DFT results

LDA gives a (100)-oriented surface of Ga₃PAsSb [Imm2, No. 44] (6.0 Å film) a surface energy of 0.80 J/m2.
MACE-MPA-0 (machine-learned potential) predicts that a (112̄0)-oriented surface of CoAgCu [P3m1, No. 156] (6.6 Å film) (remark: not the ground state) has a surface energy of 1.08 J/m2.
optB88-vdW gives a (110)-oriented surface of BaSrO₂ [P4/mmm, No. 123] (8.2 Å film) (remark: doubtful: it includes the strain energy of another functional's geometry) a surface energy of 0.59 J/m2.
PET-OMAD-S (machine-learned potential) predicts that a (112̄0)-oriented surface of CuPt-ordered GaAlAs₂ (12.1 Å film) has a surface energy of 0.71 J/m2.
PBE predicts that a (112̄0)-oriented surface of Al₂BAs₃ [P3m1, No. 156] (3.8 Å film) has a surface energy of 0.41 J/m2.
r²SCAN predicts that a (100)-oriented surface of ZrTiSi₂ [Pmn2₁, No. 31] (5.6 Å film) (remark: doubtful: it includes the strain energy of another functional's geometry) has a surface energy of 1.89 J/m2.
PBEsol gives the (100) surface of InSb [Imm2] (8.4 Å film) a surface energy of 0.46 J/m2.
SevenNet-0 (machine-learned potential) predicts that a (112̄0)-oriented surface of In₂NAs [R3m, No. 160] (7.7 Å film) has a surface energy of 0.21 J/m2.
PET-OMat-S+D3(BJ) (machine-learned potential) predicts that a (001)-oriented surface of rock salt MgO (4.2 Å film) has a surface energy of 1.32 J/m2. In experiments on it, the surface energy is 1.2 J/m² ((001) face, extrapolated to 0 K, cleavage or contact angle).
PBEsol gives the (10-10) surface of MnCu [R-3m] (5.6 Å film) (remark: doubtful) a surface energy of 2.56 J/m2.
PET-OMat-S (machine-learned potential) gives a (112̄0)-oriented surface of GaSe [P6₃/mmc, No. 194] (5.8 Å film) a surface energy of 0.33 J/m2.
PBEsol predicts that a (100)-oriented surface of Nb₃V [Pmma, No. 51] (4.8 Å film) has a surface energy of 2.46 J/m2.
LDA predicts that the (110) surface of Li2AgPd [Fm-3m] (4.2 Å film) has a surface energy of 0.94 J/m2.
LDA gives the (100) surface of NbWMo [Fmm2] (8.0 Å film) (remark: doubtful: it includes the strain energy of another functional's geometry) a surface energy of 3.85 J/m2.
MACE-MPA-0 (machine-learned potential) gives a (100)-oriented surface of rutile VO₂ (11.5 Å film) a surface energy of 0.77 J/m2.
LDA predicts that a (100)-oriented surface of Pb₃Si₂C [I4̄m2, No. 119] (6.2 Å film) has a surface energy of 0.44 J/m2.